{"formula": "amorphous InGaZnO4 with 6.9 OH per nm²", "case": "reaction O-H* + In(acac)3 → O-In(acac)2* + Hacac (first ligand exchange), 1.16 nm² cell", "xc": "r²SCAN+rVV10", "remark": "this method missed its lab check on barriers; one patch of a glass that a learned potential made", "overall reaction barrier, maximum energy rise from any state to a subsequent state, including product desorption [eV]": 0.88}
{"formula": "a single F adatom on monolayer WSe2", "xc": "r²SCAN+rVV10", "nearest-neighbor Se distance at the lowest-energy site [angstrom]": 2.02, "had at the global-minimum site (zero at the clean surface's outermost atom) [angstrom]": 1.74, "Bader charge at the most stable site [e]": -0.59, "adatom local spin magnetic moment, magnitude, by Hirshfeld analysis at the energetically most favourable site [Bohr magnetons]": 0.28}